Computed values

## RbI3 (rubidium triiodide) in Pnma, orthorhombic
r²SCAN+rVV10 results
rms displacement along one axis at 298 K (Rb): 0.209 Å
rms displacement along one axis at 298 K (I): 0.186 Å

## BaMg2Ga2N4 in Cm, monoclinic
r²SCAN results
rms displacement along one axis at 298 K (Ba): 0.081 Å
rms displacement along one axis at 298 K (Mg): 0.074 Å
rms displacement along one axis at 298 K (Ga): 0.064 Å
rms displacement along one axis at 298 K (N): 0.072 Å

## CsCl-type PdIn
r²SCAN results
rms displacement along one axis at 298 K (Pd): 0.121 Å
rms displacement along one axis at 298 K (In): 0.093 Å

## NiAs-type barium monoxide in P63/mmc, hexagonal
r²SCAN results
rms displacement along one axis at 298 K (Ba): 0.090 Å
rms displacement along one axis at 298 K (O): 0.113 Å

## KAuF4 in I4/mcm
r²SCAN results
rms displacement along one axis at 298 K (K): 0.142 Å
rms displacement along one axis at 298 K (Au): 0.124 Å
rms displacement along one axis at 298 K (F): 0.175 Å

## spinel MnIn2O4
r²SCAN+U results
rms displacement along one axis at 298 K (Mn): 0.079 Å
rms displacement along one axis at 298 K (In): 0.069 Å
rms displacement along one axis at 298 K (O): 0.077 Å

## Mg4ZrN4 in P-1
r²SCAN results
rms displacement along one axis at 298 K (Mg): 0.078 Å
rms displacement along one axis at 298 K (Zr): 0.061 Å
rms displacement along one axis at 298 K (N): 0.079 Å

## Ba(SCN)Cl in P21/m, monoclinic
r²SCAN results
rms displacement along one axis at 298 K (Ba): 0.122 Å
rms displacement along one axis at 298 K (C): 0.130 Å
rms displacement along one axis at 298 K (N): 0.152 Å
rms displacement along one axis at 298 K (S): 0.143 Å
rms displacement along one axis at 298 K (Cl): 0.134 Å